Compound & Space group & System & Method & Result & experiment \\
\hline
FeO6Sr2W & P21/c & - & PBEsol+DMFT at 600 K, paramagnetic & largest instantaneous local magnetic moment along one axis from DMFT 3.86 μB; largest long-lived local moment of the paramagnet along a single axis from dynamical mean-field theory 3.8 μB; calculated energy gap of the paramagnetic state from dynamical mean-field theory 1.3 eV & - \\
MgMnTe2 & Imm2 & - & r2SCAN+rVV10 & density 5.52 g/cm^3; energy relative to competing phases 28 meV per atom; cohesive energy 3.34 eV/atom & - \\
CsInSe2 & I-42d & - & r2SCANh & V/N 36 Å³/atom & - \\
IrNPU & P4/nmm & - & r2SCAN & V/N 15 Å³/atom & - \\
NiAs-type BiRh & - & (10-11)-oriented surface & r2SCAN & surface formation energy 0.8 J m⁻² & - \\
Cu2TeS3 & P31m & - & r2SCAN+rVV10 & calculated bandgap energy 0.8 eV & - \\
Fe2I2O5Sr3 & I4/mmm & - & r2SCAN+U & enthalpy of formation -2.3 eV/atom & - \\
BaGa2Se6Si & P1 & - & r2SCAN+rVV10 & density 4.94 g/cm^3; energy relative to competing phases -11 meV per atom; cohesive energy 3.99 eV/atom & BaGa2Se6Si (trigonal, R3): density = 4.984 g/cm³ (X-ray density) \\
BiPd3 & Pm-3m & - & r2SCAN & enthalpy of formation -0.2 eV/atom & - \\
Al2O4Sr & R-3 & - & r2SCAN & enthalpy of formation -3.2 eV/atom & Al2O4Sr (SOL-A): formation enthalpy = -559.4 kcal/mol (298 K) \\
Pa4Sb3 & I-43d & - & r2SCAN & V/N 28 Å³/atom & - \\
Tl3TiTe5 & P63/mcm & - & r2SCAN+rVV10 & density 7.68 g/cm^3; energy relative to competing phases 61 meV per atom; cohesive energy 3.12 eV/atom; total density of states (TDOS) at E_F 0.75 per eV per atom & - \\